Calculated properties

## intermetallic Ta2V3Sn (P6_3/mmc, No. 194)
DFT (r2SCAN) results
bare intraband plasma frequency ħω_p: 2.85 eV
smallest principal value of unscreened ħω_p: 2.72 eV
position of the lowest plasmon resonance: 8.06 eV
quasi-static Q_LSPR (−ε1/ε2) at 633 nm: 0.13
solar absorptivity of the opaque material: 40 %
luminous transmittance of a 10 nm thick film: 20 %

## intermetallic Sc8Ga2Al (Immm, No. 71)
DFT (r2SCAN) results
g(EF): 0.59 per eV per atom